Fe5Sb4 [I4/m]
functional: PBEsol
remark: without LO-TO splitting
maximum zone-center phonon frequency (no LO-TO splitting): 273 1/cm

Mg4Pd5Cu [P4/mmm, no. 123]
functional: MACE-MPA-0 (machine-learned potential)
remark: without LO-TO splitting
maximum zone-center phonon frequency (no LO-TO splitting): 281 1/cm

SrMgIrO6 [P312, no. 149]
functional: MACE-MPA-0 (machine-learned potential)
remark: without LO-TO splitting
maximum zone-center phonon frequency (no LO-TO splitting): 693 1/cm

CrIr2 [P-62m]
functional: PBEsol
remark: without LO-TO splitting
maximum zone-center phonon frequency (no LO-TO splitting): 335 1/cm

Co4Ga3Ge [P4/mmm, no. 123]
functional: r2SCAN
remark: doubtful; without LO-TO splitting
maximum zone-center phonon frequency (no LO-TO splitting): 252 1/cm

CaRu2O6 [P-31m, no. 162]
functional: PBEsol
remark: without LO-TO splitting
maximum zone-center phonon frequency (no LO-TO splitting): 633 1/cm

Zr4NiZn3 [P4/mmm, no. 123]
functional: SevenNet-0 (machine-learned potential)
remark: without LO-TO splitting
maximum zone-center phonon frequency (no LO-TO splitting): 182 1/cm

FeRhNi2 [I4/mmm, no. 139]
functional: PET-OMat-S (machine-learned potential)
remark: without LO-TO splitting
maximum zone-center phonon frequency (no LO-TO splitting): 249 1/cm

LaYRhCu [F-43m, no. 216]
functional: PBEsol
remark: without LO-TO splitting
maximum zone-center phonon frequency (no LO-TO splitting): 139 1/cm

BaIn3Bi [I4mm, no. 107]
functional: r2SCAN
remark: without LO-TO splitting
maximum zone-center phonon frequency (no LO-TO splitting): 137 1/cm

Ta4Ga2C [Pbam, no. 55]
functional: MACE-MPA-0 (machine-learned potential)
remark: without LO-TO splitting
maximum zone-center phonon frequency (no LO-TO splitting): 455 1/cm

TiMn2Ga5 [I4/mmm, no. 139]
functional: PBEsol
remark: without LO-TO splitting
maximum zone-center phonon frequency (no LO-TO splitting): 276 1/cm

ScBiSb2Se6 [Cm, no. 8]
functional: MACE-MPA-0+D3(BJ) (machine-learned potential)
remark: without LO-TO splitting
maximum zone-center phonon frequency (no LO-TO splitting): 239 1/cm

CaIrGaSn [Cmc21]
functional: PET-OMAD-S (machine-learned potential)
remark: without LO-TO splitting
maximum zone-center phonon frequency (no LO-TO splitting): 212 1/cm

Co4Cu3 [R-3m, no. 166]
functional: MEAM (force field)
remark: without LO-TO splitting
maximum zone-center phonon frequency (no LO-TO splitting): 259 1/cm

ScZr4Ru5 [P4/mmm]
functional: PET-MAD-S 1.6 (machine-learned potential)
remark: without LO-TO splitting
maximum zone-center phonon frequency (no LO-TO splitting): 291 1/cm